wurtzite GaN with Zn on 8.33% of the cation sites and Si on 8.33% of the cation sites, (0001) film at +2% biaxial strain, one quasi-random Ga40Zn4Si4N48 cell, single domain | LDA (remark: not checked against measurements) | piezoelectric tensor element e33 1.03 C m⁻² | piezoelectric tensor element e31 -0.26 C m⁻² | piezoelectric tensor element e15 -0.21 C m⁻² | e31,f piezoelectric coefficient of a substrate-clamped film -0.53 C m⁻²
the aqueous conversion of [Zn(CH2N5)(H2O)5]⁺ (octahedral, singlet, ligand bound by 1 ring N) to [Zn(CH2N5)(H2O)3]⁺ (tetrahedral, singlet, ligand bound by 1 ring N), balanced by liquid water; ligand, in any protonation state: 5-aminotetrazolate | PBE0-D3(BJ)/SMD//B3LYP-D4 with no outer waters (remark: not checked against measurements) | standard free energy change ΔG° at 25 °C 15.0 kJ/mol
Sn adatom on freestanding monolayer 1T-SnS2 | HSE06 (remark: depends on the cell's size; such values missed their lab check) | donor level (+1/0) above Ev 1.74 eV | donor ionization energy (+1/0) 0.78 eV | vacuum-aligned ε(+1/0) -5.70 eV
interstitial Mo in amorphous Si2N2O, Fermi level at mid-gap | PBEsol on r²SCAN geometries (remark: not checked against measurements; a learned potential made the glass; no lower charge was tried; the guest binds to a flaw of the glass in some cells; this method may prefer other sites) | lowest-energy charge state 0.00 e
anatase TiO2 (space group I4_1/amd), substitutional vanadium impurity at the Ti site, in its lowest form at each charge | HSE06 (remark: the supercell may bias an open shell's anisotropy; not checked against measurements) | formation energy relative to the unstrained crystal at -1.5% hydrostatic volume strain, defect charge 0 -21 meV | formation energy relative to the unstrained crystal at +1.5% hydrostatic volume strain, defect charge 0 16 meV | strain-induced shift in formation energy under -2% in-plane biaxial strain on (001), charge state q = 0 -19 meV | strain-induced shift in formation energy under +2% in-plane biaxial strain on (001), charge state q = 0 -1 meV | formation enthalpy change of the defect in charge state 0 with uniaxial loading along [100] to -1% strain, preferred orientation -25 meV | formation enthalpy change of the defect in charge state 0 with uniaxial loading along [100] to +1% strain, preferred orientation -18 meV
Cl atom loss from gaseous AlCl3(PH3) to form AlCl2(PH3) | PBE0-D3(BJ)//ωB97X-D3(BJ) (remark: not checked against measurements) | 0 K bond dissociation energy 5.06 eV
isolated He⁰–Pt⁰ atom pair, lowest electronic state found, relative to the separate atoms | scalar-relativistic MP2 (remark: not checked against measurements; lacks spin-orbit coupling, which matters here) | interatomic potential at 0.6 Å 139.3 eV | interatomic potential at 0.7 Å 79.10 eV | interatomic potential at 0.8 Å 45.72 eV | interatomic potential at 0.9 Å 26.39 eV | interatomic potential at 1 Å 14.98 eV | interatomic potential at 1.1 Å 8.266 eV
Si in place of C close to the boundary between the SiO2 film and the 4H-SiC(11-20) substrate, 0.3 Å into the 4H-SiC from interface 2, at a site bonded to 1 O + 3 Si | HISS (remark: one site in one model; shallow levels aren't counted; includes a wider rearrangement of the stack; its depth differs with its charge) | stable charge state in the p-type limit (EF at the top of the 4H-SiC valence band) 2 e | equilibrium charge state at EF = EC in 4H-SiC 0.00 e
indium zinc oxide (amorphous, 5 In per 1 Zn), O atom (bonded to 4 In; 2.77 Å from the defect) at interstitial H (charge +1; as a hydroxyl; nearest metals In at 2.5 Å, In at 2.7 Å, In at 2.8 Å, In at 2.8 Å and In at 2.9 Å) | LAK on r²SCAN geometries (remark: such values missed their lab check; a learned potential made the glass) | C_Q (e²qQ/h) of ¹⁷O -1.88 MHz
an NbOI2-type monolayer of NbOBr2, at +1% biaxial strain, relaxed from a polar start | HSE06 on r²SCAN+rVV10 geometries (remark: not checked against measurements) | 2D in-plane polarisation 157 pC/m | effective charge per metal atom averaged over the polar displacement 9.2 e
bare Mo(110), reaction [C2H5O]* + Mo(NtBu)2(NMe2)2 → NMe2* + [C2H5O]Mo(NtBu)2(NMe2) (Mo(NtBu)2(NMe2)2 = bis(tert-butylimido)bis(dimethylamido)molybdenum) at a full inhibitor layer of ethanol (bound by EtOH → C2H5O* + ½ H2; 5.9 per nm²), less one molecule per cell,, 1.54 nm² cell, gas at 10 Pa | transition-state theory on optB88-vdW//r²SCAN+rVV10 (remark: not checked against measurements; a lower path may exist; an unconfirmed saddle; the reference layer relaxed to a lower form; with estimated vibrations) | log10 of the first-order rate constant for reaction of the adsorbed species, in s⁻¹, at 250 °C -16.5
gas-phase dissociation AlH(nBu) → AlH + nBu | PBE0-D3(BJ)//ωB97X-D3(BJ) (remark: not checked against measurements) | 0 K bond dissociation energy 1.88 eV
β-Si3N4 (space group P6_3/m), Sb_N defect, on the N site with 3 Si neighbours at a mean 1.74 Å, net spin 1 μB at charge -3 and 0 μB at charge -4 | r2SCAN (remark: it has rearranged away from the named sites; one charge is never the lowest (negative U); an unsure charge correction) | ΔQ (-3/-4) 4.08 amu^½ Å | largest shift in atomic position between the relaxed -3 and -4 charge states 0.31 angstrom
TiN (space group Fm-3m), (553) surface, unreconstructed, vicinal to N-ended (111), second lowest-energy edge termination in PBEsol at midway chemical potentials, whose least coordinated atom is N with 2 neighbours, with 0.33 more N atoms per period than the crystal and its terraces would have | PBEsol (remark: not checked against measurements; may include a rearrangement that the flat terrace's cell can't make) | surface formation energy (chemical potentials midway between the pure elements' limits) 4.82 J/m²
amorphous SiO2 with 4.1 OH per nm², (1,3-cyclohexadiene)(p-cymene)ruthenium adsorbed, 1.45 nm² cell | ωB97M-V//r²SCAN+rVV10 (remark: not checked against measurements; one patch of a glass that a learned potential made; the slab has a lower form) | ΔE_ads for the molecularly adsorbed state (negative = stable) -1.41 eV
gas-phase dissociative ionization e⁻ + InH3(NCMe) → InH3 + MeCN⁺ + 2 e⁻, NCMe: acetonitrile | B2GP-PLYP-D3(BJ)//ωB97X-D3(BJ) (remark: not checked against measurements) | thermochemical onset at 0 K 12.63 eV
a-InGaZnO (In:Ga:Zn = 2:1:3), Zn atom (bonded to 4 O; to 3 O without the defect; 3.04 Å from the defect) at an O vacancy (charge 0; the missing O was bonded to 2 In, 1 Ga and 1 Zn; nearest metals In at 1.9 Å, In at 2.2 Å, Ga at 2.4 Å, Zn at 3.0 Å and Zn at 3.4 Å) | HSE06 on r²SCAN geometries (remark: such values missed their lab check; a learned potential made the glass; includes a lasting rearrangement of the glass) | nuclear quadrupole coupling constant C_Q of ⁶⁷Zn -29.7 MHz
an isolated pair of neutral Cr and Ir atoms, lowest electronic state found, relative to the separate atoms | scalar-relativistic r²SCAN (remark: not checked against measurements; lacks spin-orbit coupling, which matters here) | interatomic potential at 1.6 Å 2.041 eV | interatomic potential at 1.8 Å -1.504 eV | interatomic potential at 2 Å -2.264 eV
gas-phase electron-impact dissociative ionization e + CHClI2 → CHI2⁺ + Cl + 2e | B2GP-PLYP-D3(BJ)//ωB97X-D3(BJ) (remark: this method's mean absolute error is over its lab check's limit) | thermochemical onset at 0 K 10.74 eV
loss of the Cl ligand from Al(CH3CH(CH2)CH3)Cl* to form Al(CH3CH(CH2)CH3)* and Cl* on Al-terminated gamma-TiAl(110) | harmonic transition-state theory on rev-vdW-DF2 (remark: this method missed its lab check on barriers) | log₁₀ of the forward rate constant kf (s⁻¹) at 200 °C 10.7 | log₁₀ of the forward rate constant kf (s⁻¹) at 300 °C 11.0 | log₁₀ of the forward rate constant kf (s⁻¹) at 400 °C 11.2 | log10 of the backward rate constant in site⁻¹ s⁻¹ at 300 °C and unit coverages 12.1
Si-doped polar orthorhombic HfO2 (Pca2₁) with Si on 6.25% of cation sites, (111) film at +2% biaxial strain, one quasi-random Hf30Si2O64 cell, uniform polarization reversal with the polar and spacer layers swapping roles | LDA (remark: the same calculation in r2SCAN+rVV10 missed its lab check; the polar phase is strongly distorted; another path to the same state is lower; real films switch at far lower fields) | intrinsic coercive field for forward switching, from the steepest slope of the energy path 11.4 MV/cm | backward intrinsic coercive field (maximum-slope estimate from the switching path) 16.3 MV/cm
monoclinic HfO2 (space group P2_1/c), Hf_i defect, charge +1, spin 1/2, about C1 symmetry, nucleus: O with 4 Hf at 2.12 to 2.23 Å, 4.66 Å from the atom with the most spin | PBEsol on HSE06 geometries | ¹⁷O Fermi contact term -4.24 MHz | A_dip(¹⁷O) (A∥ = A_iso + 2A_dip) -1.65 MHz | eQV_zz/h at the ¹⁷O nucleus -0.56 MHz | Voronoi atomic spin population ρ 0.014 electrons
H-transfer step from adsorbed CCHCHCHCHO to the Ni(111) surface, CCHCHCHCHO* → CCHCHCHCO* + H* | harmonic transition-state theory on optB88-vdW//rev-vdW-DF2 (remark: the same calculation in rev-vdW-DF2 missed its lab check on barriers) | log₁₀ of the forward rate constant kf (s⁻¹) at 200 °C 7.2 | log₁₀ of the forward rate constant kf (s⁻¹) at 300 °C 8.3 | log₁₀ of the forward rate constant kf (s⁻¹) at 400 °C 9.1 | log10 of the backward rate constant in site⁻¹ s⁻¹ at 300 °C and unit coverages 5.3
bare W(110), reaction Hf(NMe2)4 → C8H23HfN4* + H* (by C-H scission; Hf(NMe2)4 = tetrakis(dimethylamido)hafnium) at a full inhibitor layer of 1,3-diisopropylimidazol-2-ylidene (bound by IiPr → C9H15N2* + ½ H2; 1.3 per nm²), less one molecule per cell,, 1.48 nm² cell | r²SCAN+rVV10 (remark: not checked against measurements; an unconfirmed saddle) | TS energy relative to separated reactants -2.54 eV | activation barrier relative to the adsorbed state 0.35 eV | change in transition-state energy due to the inhibitor (inhibited − uninhibited, most favorable site on each) 1.08 eV